Calculated properties

Within r2SCAN, LuSe2 (Immm) is found to have a chroma in the L*a*b* color space of 20, an E_p,mid/E_p,max of the three principal plasma energies of 0.32 and a −Re(ε)/Im(ε) at a wavelength of 1064 nm of 1.10.

TiSBr (Pmmn, orthorhombic) was studied in r2SCAN+rVV10, where its chroma in the L*a*b* color space equals 5, its CIELAB L* equals 56, its a* (+ red, − green) equals -2, its b* equals -5, its lowest principal plasma energy equals 0.24 eV and its E_p,mid/E_p,max of the three principal plasma energies equals 0.43.

YZrTe2 (R-3m, rhombohedral) was studied in r2SCAN, where its chroma in the L*a*b* color space equals 42, its CIELAB L* equals 75, its a* (+ red, − green) equals 1, its b* equals 42, its lowest principal plasma energy equals 2.18 eV and its E_p,mid/E_p,max of the three principal plasma energies equals 0.72.

Ta2Zn3Al14Ge (R-3m, rhombohedral) was studied in r2SCAN, where its chroma in the L*a*b* color space equals 2, its b* equals 2, its lowest principal plasma energy equals 2.96 eV, its −Re(ε)/Im(ε) at a wavelength of 633 nm equals 1.37, its difference in %R between polarizations (λ = 633 nm) equals 2 points and its imaginary part of the interband dielectric function averaged over 800–2500 nm equals 125.2.